DFT results

Compound & Space group & Case & Functional & Remark & ΔE_sub [eV] \\
\hline
antimony sulfide iodide (SbSI) & C2/m, no. 12 & Br replacing I, 1-in-12 replacement & rVV10 & - & -0.22 \\
SnIn6 & R-3, no. 148 & Pb replacing Sn, 1-in-5 replacement & DFT-r2SCAN & doubtful: it includes the strain energy of another functional's geometry & -0.04 \\
Al3Sc4N7 & Cm, no. 8 & S replacing N (site 4 of 7), 1-in-21 replacement & r²SCAN+D3(BJ) & doubtful & 2.35 \\
Pb4S3Se & Cmmm & P substituting for S (site 3 of 3), 1 in 12 & DFT-HSE06 & - & 2.07 \\